When Rb3N2F9 (space group P321) is calculated with r2SCAN+rVV10, the first-order pressure coefficient of the electronic gap is -99.8 meV/GPa, the calculated V(dE_g/dV) is 0.81 eV, the calculated dE_g^dir/d ln V is 1.19 eV and the bulk modulus (K) is 8.1 GPa.
We ran r²SCAN on K2PbP4O12 (space group I-4) and found that its first-order pressure coefficient of the electronic gap is 7.2 meV/GPa, its calculated V(dE_g/dV) is -0.21 eV, its calculated dE_g^dir/d ln V is -0.86 eV and its bulk modulus (K) is 28.7 GPa.
When elpasolite cesium sodium lanthanum bromide (space group Fm-3m) is calculated with r2SCAN+rVV10, the first-order pressure coefficient of the electronic gap is 117 meV/GPa, the calculated V(dE_g/dV) is -2.26 eV, the calculated dE_g^dir/d ln V is -2.26 eV and the bulk modulus (K) is 19.3 GPa.
We ran r2SCAN+U on potassium hexafluoromanganate (space group P63mc) and found that its first-order pressure coefficient of the electronic gap is 0.5 meV/GPa, its calculated V(dE_g/dV) is -0.01 eV, its calculated dE_g^dir/d ln V is -0.01 eV, its logarithmic volume derivative of the magnetic moment is 0.03 and its bulk modulus (K) is 29.0 GPa.
When ZnBeTe2 (space group Pna21) is calculated with r2SCAN+rVV10, the first-order pressure coefficient of the electronic gap is -26.4 meV/GPa, the calculated V(dE_g/dV) is 1.48 eV, the calculated dE_g^dir/d ln V is 1.48 eV and the bulk modulus (K) is 56.2 GPa.
We ran r²SCAN on Fr2KScF6 (space group Fm-3m) and found that its first-order pressure coefficient of the electronic gap is 153 meV/GPa, its calculated V(dE_g/dV) is -5.69 eV, its calculated dE_g^dir/d ln V is -6.52 eV and its bulk modulus (K) is 37.2 GPa.
When weberite Na2NiFeF7 is calculated with r2SCAN+U, the first-order pressure coefficient of the electronic gap is -40.4 meV/GPa, the calculated V(dE_g/dV) is 2.65 eV, the calculated dE_g^dir/d ln V is 2.65 eV, the logarithmic volume derivative of the magnetic moment is 0.03 and the bulk modulus (K) is 65.6 GPa.
When C9H15BN8 (space group P-1) is calculated with r2SCAN+rVV10, the first-order pressure coefficient of the electronic gap is -129 meV/GPa, the calculated V(dE_g/dV) is 1.64 eV, the calculated dE_g^dir/d ln V is 1.64 eV and the bulk modulus (K) is 12.7 GPa.